We ran r2SCAN+rVV10 on an initially adsorbate-free β-Ga2O3(010) surface in a rearranged configuration, with O atoms replaced at an areal density of 2.9 nm⁻², each by 2 Cl (periodic surface cell, 1.37 nm² in area) (remark: a rebuilt layer, which a real surface needn't reach) and found that its mean Bader charge before the modification (surface Ga bonded to 1 Cl of the added atoms) is 1.94 e, its mean Bader charge after the modification (surface Ga bonded to 1 Cl of the added atoms) is 1.93 e, its mean length of the intact back bonds to O before the modification (surface Ga bonded to 1 Cl of the added atoms) is 1.938 Å and its mean length of the intact back bonds to O after the modification (surface Ga bonded to 1 Cl of the added atoms) is 1.925 Å. We ran r2SCAN+rVV10 on the initially bare rutile SnO2(110) surface at HCl coverage of 7.0 nm⁻² (periodic surface cell, 1.29 nm² in area) (remark: a rebuilt layer, which a real surface needn't reach; sensitive to the slab's thickness) and found that its mean Bader charge before the modification (surface Sn bonded to 1 Cl of the added atoms) is 2.54 e, its mean Bader charge after the modification (surface Sn bonded to 1 Cl of the added atoms) is 2.54 e, its mean length of the intact back bonds to O before the modification (surface Sn bonded to 1 Cl of the added atoms) is 2.055 Å and its mean length of the intact back bonds to O after the modification (surface Sn bonded to 1 Cl of the added atoms) is 2.069 Å.